Simulation summary

AlSr₅ in C2/m, no. 12 / r2SCAN / net magnetic moment μ 0.0 μB/atom
Cr₂Y₂O₇ in I4₁/a, no. 88 / r2SCAN+U / mean atoms-in-molecules (AIM) basin volume for Y 11.9 Å3 / mean atoms-in-molecules (AIM) basin volume for Cr 6.9 Å3 / mean atoms-in-molecules (AIM) basin volume for O 12.2 Å3
ScMgKS₃ in P2₁/m, no. 11 / r2SCAN+rVV10 / density of states effective mass for electrons 1.6 m_0 / N_c at 300 K 5e+19 per cm³ / energy separation between the two lowest conduction bands 0.33 eV / m_h* 1.5 m_0 / hole DOS effective mass 1.7 m_0 / N_v at 300 K 5.5e+19 per cm³
KTlSn2Br6 in R3 / r2SCAN+rVV10 / enthalpy of formation -1.1 eV atom⁻¹
AuAg₂La₈ in C2/m, no. 12 / r2SCAN / ⟨q_Bader⟩(La) 0.72 e / ⟨q_Bader⟩(Ag) -1.80 e / ⟨q_Bader⟩(Au) -2.12 e
Tm2H2BrCl3 in P3m1 / r2SCAN+rVV10 shifted to the HSE06 gap / n(0) 1.99 / ε_∞ 3.97 / index of refraction at 589 nm 2.04 / long-wavelength birefringence 0.094 / Δn(589 nm) 0.107 / V_d 32
BaAg2Br4 in I-42d / r2SCAN+rVV10 / volume per atom 31 Å³/atom
AlGaCu₂Te₄ in I4̄, no. 82 / r2SCAN+rVV10 / 5s-projected electron count per Te site in the occupied bands 1.7 / occupied Te 5s band center relative to the valence band maximum -11.88 eV / 5p-projected electron count per Te site in the occupied bands 4.5 / occupied Te 5p band center relative to the valence band maximum -3.39 eV